Calculated properties

Compound  Case  Functional  Remark  Result
bare (110) face of tungsten  reaction Y(MeCp)3 → C18H20Y* + H* (by C-H scission; Y(MeCp)3 = tris(methylcyclopentadienyl)yttrium), cell footprint 1.13 nm²  r2SCAN+rVV10  this method missed its lab check on barriers; crowded by its periodic images; the adsorbed molecule has a nearly broken bond  reaction barrier from the adsorbed state 0.14 eV
hydroxylated monoclinic HfO2(-111), with 2.3 terminal OH and 2.3 bridging OH per nm²  reaction O-H* + HfCp(NMe2)3 → O-Hf(NMe2)3* + CpH (HfCp(NMe2)3 = (cyclopentadienyl)tris(dimethylamido)hafnium), 1.31 nm² cell  HSE06-D3(BJ)//r2SCAN+rVV10  not checked against measurements; the gaseous product is hardly bound there  energy change of reaction from isolated reactants to adsorbed products -1.72 eV
methylated amorphous SiO2 (a model of SiOCH), with 2.8 Si-CH3 and 1.4 OH per nm², carrying the product of O-H* + Ru(dmpd)2 → O-Ru(dmpd)* + Hdmpd  reaction Ru(dmpd)* + H2 → RuH* + Hdmpd, cell footprint 1.45 nm²  r2SCAN+rVV10  one patch of a glass that a learned potential made; the precursor's own reaction is doubtful; the slab may have a lower form  length of the new Ru-H bond in the product 1.56 Å
bare (10-10) face of ruthenium  reaction Hf(NMe2)4 → Hf(NMe2)3* + NMe2* (Hf(NMe2)4 = tetrakis(dimethylamido)hafnium) at a full inhibitor layer of aniline (bound by aniline → C6H6N* + ½ H2; 3.3 per nm²), cell footprint 0.92 nm²  r2SCAN+rVV10  not checked against measurements; r2SCAN+rVV10's magnetism here may be an artefact; the inhibitors move aside, over an unknown barrier  E_TS − E(separated reactants) 1.79 eV; ΔE_TS = E_TS(with inhibitor) − E_TS(without inhibitor), best site on each surface 5.80 eV; energy change of reaction from isolated reactants to adsorbed products 1.32 eV
bare (111) face of copper  reaction [C2H5O]* + Hf(NMe2)4 → NMe2* + [C2H5O]Hf(NMe2)3 (Hf(NMe2)4 = tetrakis(dimethylamido)hafnium) at a full inhibitor layer of ethanol (bound by EtOH → C2H5O* + ½ H2; 4.7 per nm²), surface cell area 1.48 nm², p = 10 Pa  transition-state theory on rev-vdW-DF2//r2SCAN+rVV10  not checked against measurements; from a constrained structure, not a true saddle; the top may be a constrained point on the way into the layer; with estimated vibrations  Arrhenius E_a of the reaction from the adsorbed state at 250 °C 0.83 eV; log10[k(250 °C)/s⁻¹] for the adsorbed precursor state reacting 1.9; log10 of the reaction probability at 250 °C -13.2
bare TiN(100)  reaction C4H11O3Si* + H2 → Si(nBu)(OH)3 + H* at a full inhibitor layer of butyltrihydroxysilane (bound by Si(nBu)(OH)3 → SiC4H11O3* + ½ H2; 5.6 per nm²), 1.78 nm² cell, gas at 10 Pa  transition-state theory on r2SCAN+rVV10  this method missed its lab check on layers' densities and losses; a higher saddle may lie on the way  log10 of the site-normalized net reaction rate in s⁻¹ at 150 °C, with competing channels neglected -31.7; log10 of the site-normalized net reaction rate in s⁻¹ at 250 °C, with competing channels neglected -25.0; log10 of the site-normalized net reaction rate in s⁻¹ at 350 °C, with competing channels neglected -20.5; log10 of the site-normalized net reaction rate in s⁻¹ at 450 °C, with competing channels neglected -17.2